Simulation summary

crystal, space group, system, theory, result
CoSi3Th2, "P6/mmm, #191", -, r²SCAN, calculated bandgap energy 0.00 eV
KTlS2, I-4m2, -, HSEsol, formation energy per atom -0.70 eV/atom
F3Sb, "R3m, #160", -, r2SCAN+rVV10, magnetic moment per atom 0.00 μB/atom
CoInLa6Si, "Immm, #71", (011)-oriented surface, RPBE, RPBE ΔE_ads(*H) -0.93 eV